{"formula": "Si at the Σ3 (111)[1-10] symmetric tilt grain boundary in fcc Cu", "case": "one solute atom per 0.66 nm²", "xc": "RPBE", "remark": "the same calculation in r2SCAN missed its lab check", "segregation energy from a substitutional site in bulk Cu (negative if bound) (most stable site) [eV]": -0.01}